DFT results

compound, space group, case, theory, remark, result
ZrNbTaAu2, "Cmcm, #63", -, DFT-HSE06, -, density of states within about 0.4 eV of the Fermi energy 0.551 states/eV per atom; energy relative to the composition-weighted average of Nb2TaAu2 and Zr2TaAu2 in their I4/mmm forms -8.915 meV atom⁻¹
Sc4Ag2InAl, "R-3m, #166", "neutral indium-on-silver antisite defect, 32-atom cell", HISS, -, density of states within about 0.4 eV of the Fermi energy 0.445 states/eV per atom
NbVP, P31m, "neutral Nb-on-V antisite, 27-atom cell", TM, -, density of states within about 0.4 eV of the Fermi energy 0.616 states/eV per atom
Sr2AuCu3As4, P-4m2, "P substituting for As (site 1 of 3), 1 in 16", AM05, -, density of states within about 0.4 eV of the Fermi energy 0.344 states/eV per atom
Hf3Nb4C2N5, "P1, #1", "selenium substituting for nitrogen (site 3 of 5), 1 in 10", HSEsol, "doubtful: the cells may differ in a second way, such as a distortion that only some of them made, so their differences needn't come from the stated change", density of states within about 0.4 eV of the Fermi energy 0.217 states/eV per atom
PtAgCuAl3, "Pmm2, #25", -, v2-sregTM, -, density of states within about 0.4 eV of the Fermi energy 0.399 states/eV per atom
La2Zn4SnGe3, "P-4m2, #115", "neutral tin-on-germanium antisite defect (4-fold site), 30-atom cell", DFT-PBEsol, -, density of states within about 0.4 eV of the Fermi energy 0.430 states/eV per atom
HfTiS2Se2, "P2/m, #10", "neutral selenium-site vacancy, 24-atom cell", rev-vdW-DF2, -, density of states within about 0.4 eV of the Fermi energy 0.479 states/eV per atom
Y6In2O, "Fm-3m, #225", "lead substituting for indium, 1 in 8", DFT-HSE06, -, density of states within about 0.4 eV of the Fermi energy 0.794 states/eV per atom
PtNi2B, "Cmcm, #63", "neutral platinum-on-boron antisite defect, 24-atom cell", r2SCAN+rVV10, -, density of states within about 0.4 eV of the Fermi energy 0.847 states/eV per atom
Sr2Zn4AlSn3, "P-4m2, #115", -, DFT-r2SCAN, doubtful, density of states within about 0.4 eV of the Fermi energy 0.196 states/eV per atom
Sc2SbS, "Pnma, #62", -, DFT-PBEsol, -, density of states within about 0.4 eV of the Fermi energy 0.439 states/eV per atom
Sc3Ru2Pt, P-3m1, "neutral Ru-on-Sc antisite (next to 4 Pt and 4 Ru), 36-atom cell", DFT-HSE06, -, density of states within about 0.4 eV of the Fermi energy 0.337 states/eV per atom
Ta2Se, P4/nmm, -, r2SCAN+D3(BJ), -, density of states within about 0.4 eV of the Fermi energy 0.550 states/eV per atom
TaRhCu4, "F-43m, #216", -, r2SCAN+rVV10, -, density of states within about 0.4 eV of the Fermi energy 0.381 states/eV per atom
HfCo2P2, P-3m1, "neutral Co vacancy, 30-atom cell", DFT-PBEsol, -, density of states within about 0.4 eV of the Fermi energy 0.699 states/eV per atom
IrWO5, "Amm2, #38", "nitrogen substituting for oxygen (next to 2 Ir and 1 W), 1 in 20", DFT-r2SCAN, -, density of states within about 0.4 eV of the Fermi energy 0.254 states/eV per atom
Ta2Pd, Fmmm, "neutral Ta-on-Pd antisite, 27-atom cell", DFT-r2SCAN, -, density of states within about 0.4 eV of the Fermi energy 0.793 states/eV per atom
SrPtZn, "P4/nmm, #129", "neutral strontium-site vacancy, 24-atom cell", v2-sregTM, -, density of states within about 0.4 eV of the Fermi energy 0.353 states/eV per atom
Cr2Nb2C3Si, "P3m1, #156", -, DFT-PBEsol, doubtful, density of states within about 0.4 eV of the Fermi energy 0.677 states/eV per atom; spin polarization around the Fermi energy 16.88 %; largest single-site spin moment (m_max) 1.366 μ_B
Ta2VW3, "P4/mmm, #123", "neutral tungsten-site vacancy (14-fold site), 24-atom cell", optB88-vdW, -, density of states within about 0.4 eV of the Fermi energy 0.883 states/eV per atom
Co3PtAl4, "P4/mmm, #123", "iridium substituting for cobalt (site 3 of 3), 1 in 12", DFT-r2SCAN, -, density of states within about 0.4 eV of the Fermi energy 0.419 states/eV per atom
Cr2Hf2C3, "P-1, #2", "molybdenum substituting for chromium, 1 in 10", vdW-DF-cx, -, density of states within about 0.4 eV of the Fermi energy 0.557 states/eV per atom
Rh3CoGa4, "P4/mmm, #123", -, BEEF-vdW, -, density of states within about 0.4 eV of the Fermi energy 0.405 states/eV per atom; spin polarization around the Fermi energy 7.80 %; largest single-site spin moment (m_max) 0.533 μ_B
TaMo3S7Se, "P3m1, #156", "arsenic substituting for selenium, 1 in 4", r2SCAN+D3(BJ), -, density of states within about 0.4 eV of the Fermi energy 0.296 states/eV per atom
Cr3Ge, "Pm-3n, #223", "tin substituting for germanium, 1 in 8", HSE03, -, density of states within about 0.4 eV of the Fermi energy 0.599 states/eV per atom
TiIrCo2, P4/mmm, -, DFT-r2SCAN, "doubtful: a missing or small moment may come from starting with too little spin, or none", density of states within about 0.4 eV of the Fermi energy 0.993 states/eV per atom
Cr5B2P, Fmmm, "Mo substituting for Cr (9-fold site), 1 in 20", DFT-PBEsol, -, density of states within about 0.4 eV of the Fermi energy 0.988 states/eV per atom
fluorite-type PtSn2, -, "aluminum substituting for platinum, 1 in 8", DFT-HSE06, doubtful, density of states within about 0.4 eV of the Fermi energy 0.316 states/eV per atom
V2Ru3Ir3, Pm, -, DFT-r2SCAN, -, density of states within about 0.4 eV of the Fermi energy 0.920 states/eV per atom
BaIn2Sb, P4mm, -, r2SCAN+D4, -, density of states within about 0.4 eV of the Fermi energy 0.254 states/eV per atom
BaMg6Al2, P4/mmm, -, BLYP, -, density of states within about 0.4 eV of the Fermi energy 0.441 states/eV per atom